DFT results

Crystal & Symmetry & Theory & B$_{0}$ [GPa] \\
\hline
LiMgCdAlS$_{4}$ & Pc & r2SCAN+rVV10 & 55 \\
BaW4B4 & C2/m & r2SCAN & 70 \\
hafnium zirconate (HfZrO$_{4}$) & P$\bar{4}$m2 & r2SCAN & 195 \\
Tl$_{4}$Zr$_{2}$Si$_{3}$O$_{12}$ & R$\bar{3}$c & r2SCAN & 115 \\
Sr$_{5}$Bi$_{2}$Te$_{2}$ & R3 & r2SCAN+rVV10 & 34 \\
TaVO5 & P21/c & r2SCAN+U+rVV10 & 134 \\
Ta$_{6}$Nb$_{2}$PS & P4mm & r2SCAN & 134 \\
AuCd-type MoIr & - & r2SCAN & 332 \\
Zr$_{2}$NbC$_{3}$ & C2/m & r2SCAN & 258 \\
Sc$_{3}$Zr$_{7}$W$_{2}$N$_{12}$ & C2/m & r2SCAN & 263 \\
CuGa & Pnma & r2SCAN & 110 \\
Ta$_{4}$Nb$_{2}$Al$_{7}$ & R$\bar{3}$m & r2SCAN & 165 \\